Formula, Case, Method, Remark, Relative energy (polar Pca2_1 phase = 0) [meV per formula unit]
"antipolar orthorhombic (Pbca) HfO2 with Si on 6.25% of the cation sites, with the dopants filling adjacent cation planes in turn, normal to the polar phase's c axis", "Hf30Si2O64 supercell, zero stress", r2SCAN+rVV10, not checked against measurements, 14.3
monoclinic (P21/c) Hf0.5Zr0.5O2 with Ca on 6.25% of the cation sites and W on 6.25% of the cation sites, "stress-free, one quasi-random Hf14Zr14Ca2W2O64 cell", r2SCAN+rVV10, not checked against measurements, -27.4
"cadmium-doped ZrO2, antipolar orthorhombic phase (Pbca), 9.38% of cation sites doped, 4.69% of oxygen sites vacant as compensation", "fully relaxed, single Zr29Cd3O61 SQS", DFT-PBEsol, not checked against measurements; the polar phase is strongly distorted, -24.7
tetragonal Hf0.5Zr0.5O2 (P42/nmc) whose cation sites are 12.5% La and 6.25% Ce and whose O sites are 3.12% vacant for charge compensation, "fully relaxed, single Hf13Zr13La4Ce2O62 SQS", r2SCAN+rVV10, "this method missed its lab check; the polar phase is strongly distorted; the tetragonal cell is distorted, and is tetragonal only on average", -12.9
"P21/c ZrO2 with 12.5% of the cations replaced by Gd, charge-balanced by O vacancies at 3.12% site concentration", "fully relaxed, single Zr28Gd4O62 SQS", HSE06 on r2SCAN+rVV10 geometries, not checked against measurements; a more distorted form of the stress-free polar phase is lower, -48.6
antipolar orthorhombic (Pbca) ZrO2 with Te on 3.12% of the cation sites, "stress-free, one quasi-random Zr31TeO64 cell", DFT (r2SCAN), not checked against measurements, -5.7
"oxygen-deficient monoclinic HfO2 (P21/c) with Al at a cation fraction of 6.25%, compensating vacancies at 1.56% of the oxygen positions and plane-by-plane dopant filling of contiguous cation planes normal to the polar cell's b axis", "Hf30Al2O63 supercell, zero stress", DFT (r2SCAN), not checked against measurements, -58.7
"P21/c Hf0.5Zr0.5O2 with 3.12% of the cations replaced by Co, charge-balanced by O vacancies at 1.56% site concentration", "fully relaxed, single Zr16Hf15CoO63 SQS", DFT (LDA), not checked against measurements, -44.4
antipolar o-Hf0.5Zr0.5O2 (Pbca) with 12.5% of cation sites occupied by Ga and 12.5% by Nb, "fully relaxed, single Hf12Zr12Ga4Nb4O64 SQS", HSE06 on r2SCAN+rVV10 geometries, not checked against measurements, 30.8
antipolar orthorhombic (Pbca) Hf0.5Zr0.5O2 with Ce on 18.8% of the cation sites, "stress-free, one quasi-random Hf13Zr13Ce6O64 cell", r2SCAN+rVV10, not checked against measurements, -4.2
monoclinic (P21/c) HfO2 with Be on 6.25% of the cation sites and compensating vacancies on 3.12% of the O sites, "stress-free, one quasi-random Hf30Be2O62 cell", HSE06 on r2SCAN+rVV10 geometries, not checked against measurements, -76.9
"monoclinic Hf0.5Zr0.5O2 (P21/c) alloyed with In and Ta at 3.12% and 3.12% of the metal sites, respectively", "fully relaxed, single Hf15Zr15InTaO64 SQS", DFT-PBEsol, not checked against measurements, -53.3
antipolar o-HfO2 (Pbca) with 3.12% of cation sites occupied by La and 3.12% by Ta, "fully relaxed, single Hf30LaTaO64 SQS", DFT-PBEsol, not checked against measurements, -16.9
tetragonal Hf0.5Zr0.5O2 (P42/nmc) whose cation sites are 6.25% Al and 6.25% Ga and whose O sites are 3.12% vacant for charge compensation, "fully relaxed, single Hf14Zr14Al2Ga2O62 SQS", r2SCAN+rVV10, "this method missed its lab check; the polar phase is strongly distorted; the tetragonal cell is distorted, and is tetragonal only on average", -29.9
tetragonal (P42/nmc) Hf0.5Zr0.5O2 with N on 9.38% of the anion sites and compensating vacancies on 4.69% of the O sites, "stress-free, one quasi-random Hf16Zr16O55N6 cell", HSE06 on r2SCAN+rVV10 geometries, the same calculation in r2SCAN+rVV10 missed its lab check; a more distorted form of the stress-free polar phase is lower, -46.0
"non-polar orthorhombic (Pbcn) Hf0.5Zr0.5O2 with Sc on 6.25% of the cation sites, compensating vacancies on 1.56% of the O sites and uncompensated vacancies on 1.56% of the O sites", "fully relaxed, single Hf15Zr15Sc2O62 SQS", DFT-PBEsol, not checked against measurements; an electronic state is unsure, 114.5
non-polar orthorhombic (Pbcn) HfO2 with Y on 3.12% of the cation sites and F on 1.56% of the anion sites, "stress-free, one quasi-random Hf31YO63F cell", DFT (r2SCAN), not checked against measurements, 28.0
tetragonal (P42/nmc) ZrO2 with Mg on 3.12% of the cation sites and compensating vacancies on 1.56% of the O sites, "stress-free, one quasi-random Zr31MgO63 cell", HSE06 on r2SCAN+rVV10 geometries, the same calculation in r2SCAN+rVV10 missed its lab check, 21.6
tetragonal Hf0.5Zr0.5O2 (P42/nmc) whose cation sites are 6.25% Gd and 6.25% Sc and whose O sites are 3.12% vacant for charge compensation, "fully relaxed, single Hf14Zr14Gd2Sc2O62 SQS", DFT-PBEsol, the same calculation in r2SCAN+rVV10 missed its lab check; the polar phase is strongly distorted, -6.0
charge-compensated Yb-doped tetragonal Hf0.5Zr0.5O2 (P42/nmc) with Yb on 18.8% of cation sites and vacancies on 4.69% of O sites, "fully relaxed, single Hf13Zr13Yb6O61 SQS", r2SCAN+rVV10, this method missed its lab check; the polar phase is strongly distorted; nearer to cubic than to tetragonal, -49.6
"Sn:HfO2, monoclinic P21/c, with Sn on 6.25% of cation sites and uncompensated V_O on 1.56% of O sites", "fully relaxed, single Hf30Sn2O63 SQS", DFT (r2SCAN), not checked against measurements, -48.2
tetragonal (P42/nmc) HfO2 with In on 6.25% of the cation sites and Ta on 6.25% of the cation sites, "stress-free, one quasi-random Hf28In2Ta2O64 cell", HSE06 on r2SCAN+rVV10 geometries, the same calculation in r2SCAN+rVV10 missed its lab check, 66.1
tetragonal (P42/nmc) Hf0.5Zr0.5O2 co-doped with 12.5 at.% Ga and 12.5 at.% Ta (cation basis), "fully relaxed, single Hf12Zr12Ga4Ta4O64 SQS", DFT (r2SCAN), the same calculation in r2SCAN+rVV10 missed its lab check; the tetragonal cell has distorted in this method, -14.0
"lanthanum-doped HfO2, antipolar orthorhombic phase (Pbca), 6.25% of cation sites doped, 1.56% of oxygen sites vacant as compensation", "fully relaxed, single Hf30La2O63 SQS", DFT-PBEsol, not checked against measurements, -8.7